compound  symmetry  system  functional  result
Fe2CuCo2Pt4  C2/m  -  PBEsol+DMFT  largest lasting moment of a d shell in the paramagnet 2.544 μB; largest instantaneous moment of a d shell 2.793 μB
LaGa2Al4  Cmmm  (100) face, 8.5-Å-thick slab  TM  work function 3.96 eV
Zr3Pt4Sb4  I-42m  neutral Sb vacancy (V_Sb) (8-fold site), 33-atom cell, chemical potentials of the pure elements  MACE-MPA-0 (machine-learned potential)  formation energy 3.43 eV
scheelite-type ScVO4  I41/a  (001) surface, 10.6 Å film  GGA-PBEsol  electron affinity 5.32 eV
Zr2PdAl  P4/mmm  (110) face, 6.4-Å-thick slab  r²SCAN+D3(BJ)  density of states within about 0.2 eV of the Fermi level 0.738 states/eV per atom
CsRbPtC2  P3m1  (11-20) face, 8.2-Å-thick slab  HLE17  ionization potential 3.01 eV
NiCu3Al3  R3m  (11-20) surface, 4.0 Å film  HSE06 hybrid DFT  work function 4.44 eV
MgCd2Te3  P3m1  Te-site Sb (Sb_Te) (site 5 of 6), 1 out of 18  SevenNet-0+D3(BJ) (machine-learned potential)  substitution energy 1.15 eV